First-principles data

amorphous In-Ga-Zn oxide (In:Ga:Zn = 3:2:1), 102 O atoms, defect-free, quenched sample 8 / HSE06 on r2SCAN geometries (remark: such values missed their lab check; a learned potential made the glass) / avg. ¹⁷O QCC magnitude (C_Q, all sites) 3.89 MHz / mean absolute ¹⁷O C_Q of the 51 OM3 sites (M = metal) 5.07 MHz / mean absolute ¹⁷O C_Q of the 51 OM4 sites (M = metal) 2.71 MHz
amorphous In-Ga-Zn-O (In:Ga:Zn = 1:2:1), 99 O atoms, defect-free, melt-quenched sample 5 / DFT-r2SCAN (remark: such values missed their lab check; a learned potential made the glass) / avg. ¹⁷O QCC magnitude (C_Q, all sites) 4.11 MHz / mean absolute ¹⁷O C_Q of the 65 OM3 sites (M = metal) 4.89 MHz / mean absolute ¹⁷O C_Q of the 33 OM4 sites (M = metal) 2.54 MHz
amorphous In-Zn mixed oxide with a molar In-to-Zn ratio of 1:1, defectless / r2SCAN with semicore states (remark: such values missed their lab check; a learned potential made the glass) / ¹⁷O NMR quadrupolar coupling C_Q (mean absolute value, averaged over 7 melt-quench models) 2.64 MHz / smallest site-averaged ¹⁷O C_Q magnitude among 7 quenched models 2.50 MHz / mean ¹⁷O QCC magnitude (C_Q, highest of 7 quenched configurations) 2.87 MHz / 1σ spread of the average magnitude of the ¹⁷O nuclear quadrupole coupling constant (C_Q) over 7 quenched structures 0.13 MHz / mean magnitude of the ⁶⁷Zn nuclear quadrupole coupling constant C_Q, averaged over 7 quenched samples 21.8 MHz / mean size of the quadrupole coupling C_Q of ⁶⁷Zn, lowest of 7 quenched samples 19.6 MHz